Computed values

formula & symmetry & case & method & remark & result \\
\hline
zinc-blende SnGe (110) & - & H-passivated thin film, t = 4.4 Å & GGA-PBE & - & IP 4.9 eV \\
Si$_{4}$Ge$_{3}$Sn & No. 156 & antimony dopant on a tin site, 1/4 substitution & GGA-PBEsol & - & unit-cell edge length a 3.994 Å; cell parameter along the c axis 13.10 Å; mean dopant-site bond length (CN = 4) 2.580 Å; change in cell volume per atom 0.025 % \\
GdYGe$_{2}$ (010) & No. 38 & d$_{slab}$ = 4.3 Å & PBEsol+U & doubtful: it includes the strain energy of another functional's geometry & surface energy per unit area 1.8 J/m2 \\
LuNbO$_{4}$ (001) & No. 4 & d$_{slab}$ = 10.7 Å & GGA-PBE & - & IP 3.8 eV \\
W$_{2}$Mo$_{2}$Se$_{6}$TeS & No. 156 & - & PBE+D3(BJ) & doubtful: the cell and its end members may not have kept one structure & energy relative to the composition-weighted average of WMoSe$_{3}$Te and WMoSe$_{3}$S in their P3m1 forms 5.756 meV per atom \\
Au$_{3}$CuBi$_{2}$In$_{2}$Sn & No. 156 & - & LDA & - & formation energy 0.0 eV per atom \\
In$_{3}$GaP$_{4}$ (010) & No. 8 & d$_{slab}$ = 6.1 Å & HSE06@PBE & - & IP 5.9 eV \\
WSeTe & No. 164 & - & r2SCAN+D3(BJ) & - & formation energy -0.3 eV per atom \\
IrCuAl2 & P63mc & (10-10) surface, 10.8 Å film & GGA-PBEsol & - & DOS within ~0.2 eV of E$_{F}$ 0.336 states/eV per atom \\
VS$_{2}$ & - & two-dimensional crystal & r²SCAN & doubtful & E$_{vac}$ − E$_{F}$ 5.5 eV \\
Ti$_{3}$NbAl$_{2}$C$_{2}$ & No. 156 & chlorine dopant on a carbon site (next to 6 Ti), 1/8 substitution & GGA-PBE & - & DOS within ~0.4 eV of E$_{F}$ 0.425 states/eV per atom \\
BaTiTe$_{3}$ & No. 194 & - & GGA-PBE & - & DOS within ~0.4 eV of E$_{F}$ 0.491 states/eV per atom \\